gaseous trimethylantimony (SbMe3), Sb atom (bonded to 3 C), isolated molecule | r2SCAN ΔSCF on r2SCAN+rVV10 geometries (remark: its lab check passed, but lacked some of these elements) | Sb 3d5/2 core-level shift with respect to Sb bound to 3 H atoms in gaseous SbH3 -1.17 eV | Sb 3d5/2 initial-state shift vs. Sb bound to 3 H in SbH3(g) -0.68 eV | Sb 3d5/2 core-level shift minus its initial-state part, relative to Sb bonded to 3 H in gas-phase SbH3 -0.49 eV